{"compound": "a-In–Ga–Zn–O with cation ratio In:Ga:Zn = 2:1:3", "system": "Zn atom (bonded to 4 O; to 5 O without the defect; 2.65 Å from the defect) at interstitial H (charge -1; as a hydroxyl; nearest metals Zn at 2.3 Å, In at 2.5 Å, Zn at 2.6 Å, In at 2.8 Å and In at 2.8 Å)", "method": "HSE06 on r2SCAN geometries", "remark": "such values missed their lab check; a learned potential made the glass; it may ionize in a larger cell; metals trap two of the electrons, and in HSE06 such forms are almost never as stable as charge +1", "⁶⁷Zn quadrupole coupling constant (C_Q) [MHz]": 35.2}
{"compound": "a-In–Ga–Zn–O with cation ratio In:Ga:Zn = 1:2:1", "system": "Zn atom (bonded to 4 O; 2.51 Å from the defect) at interstitial H (charge +1; as a hydroxyl; nearest metals Ga at 2.5 Å, Zn at 2.5 Å, Zn at 2.6 Å, In at 2.8 Å and Ga at 3.0 Å)", "method": "LAK on r2SCAN geometries", "remark": "such values missed their lab check; a learned potential made the glass", "⁶⁷Zn quadrupole coupling constant (C_Q) [MHz]": 21.7}
{"compound": "amorphous ternary oxide containing indium and zinc in a mole ratio of 1 to 5", "system": "Zn atom (bonded to 4 O; 3.22 Å from the defect) at interstitial H (charge -1; as H on metal; nearest metals Zn at 1.7 Å, In at 1.9 Å, Zn at 2.7 Å, Zn at 2.8 Å and Zn at 3.0 Å)", "method": "HSE06 on r2SCAN geometries", "remark": "such values missed their lab check; a learned potential made the glass; usually not the lowest form at this charge; includes a lasting rearrangement of the glass", "⁶⁷Zn quadrupole coupling constant (C_Q) [MHz]": 22.3}
{"compound": "amorphous ternary oxide containing indium and zinc in a mole ratio of 1 to 2", "system": "Zn atom (bonded to 4 O at 1.94 to 2.00 Å), defect-free, melt-quenched sample 7", "method": "LAK on r2SCAN geometries", "remark": "such values missed their lab check; a learned potential made the glass; the sign means little, as η is near 1", "⁶⁷Zn quadrupole coupling constant (C_Q) [MHz]": -16.9}
{"compound": "amorphous In-Ga-Zn oxide (In:Ga:Zn = 1:3:6)", "system": "Zn atom (bonded to 5 O; 4.00 Å from the defect) at an O vacancy holding one H (charge -1; as H on metal; the missing O was bonded to 1 In, 1 Ga and 2 Zn; nearest metals Zn at 1.5 Å, Ga at 1.7 Å, Zn at 2.0 Å, In at 2.6 Å and Ga at 3.5 Å)", "method": "DFT (r2SCAN)", "remark": "such values missed their lab check; a learned potential made the glass; metals trap two of the electrons, and in HSE06 such forms are almost never as stable as charge +1", "⁶⁷Zn quadrupole coupling constant (C_Q) [MHz]": 16.4, "EFG asymmetry parameter η": 0.29}
{"compound": "amorphous ternary oxide containing gallium and zinc in a mole ratio of 1 to 2", "system": "Zn atom (bonded to 5 O at 1.94 to 2.31 Å), defect-free, melt-quenched sample 3", "method": "LAK on r2SCAN geometries", "remark": "such values missed their lab check; a learned potential made the glass; the sign means little, as η is near 1", "⁶⁷Zn quadrupole coupling constant (C_Q) [MHz]": -21.1}
{"compound": "amorphous Ga-Zn oxide (Ga:Zn = 1:1)", "system": "Zn atom (bonded to 4 O at 1.92 to 2.02 Å) (the lower in coupling of 2 such), defect-free, quenched sample 4", "method": "LAK on r2SCAN geometries", "remark": "such values missed their lab check; a learned potential made the glass", "⁶⁷Zn quadrupole coupling constant (C_Q) [MHz]": -20.1}
{"compound": "a-In–Ga–Zn–O with cation ratio In:Ga:Zn = 1:1:4", "system": "Zn atom (bonded to 4 O; 2.45 Å from the defect) at interstitial H (charge +1; as a hydroxyl; nearest metals Zn at 2.4 Å, Zn at 2.4 Å, Zn at 2.4 Å, Zn at 2.6 Å and In at 2.7 Å)", "method": "HSE06 on r2SCAN geometries", "remark": "such values missed their lab check; a learned potential made the glass; includes a lasting rearrangement of the glass", "⁶⁷Zn quadrupole coupling constant (C_Q) [MHz]": 16.7}